DFT results

Compound & Space group & Theory & Remark & Formation energy per atom [eV per atom] & measured \\
\hline
Au3VS3Se & R3m & GGA-PBEsol & - & -0.28 & - \\
tetragonal Al2InCo3 & P4/mmm, no. 123 & HSE & - & -0.15 & - \\
orthorhombic Pb3Si5 & Pmm2, no. 25 & BEEF-vdW & - & 0.37 & - \\
TlMgInCl6 & P312 & PET-MAD-S 1.6 (machine-learned potential) & - & -1.63 & - \\
orthorhombic Cd3STe2 & Imm2, no. 44 & MS2 & doubtful: it includes the strain energy of another functional's geometry & -0.46 & - \\
orthorhombic Be2SiCN4 & I2_12_12_1, no. 24 & r²SCAN & - & -0.77 & - \\
monoclinic As2S3 (diarsenic trisulfide) & C2/m, no. 12 & r2SCAN+D3(BJ) & - & -0.16 & As2S3 (α, orpiment, P21/c): formation enthalpy = -85.8 kJ/mol (298.15 K) \\
monoclinic Bi3Pd2Fe2Zr4Sb & C2, no. 5 & PET-OMat-S (machine-learned potential) & - & -0.47 & - \\